NiAs-type PtSn
functional: LDA
remark: without LO-TO splitting
top zone-centre optical mode: 194 cm-1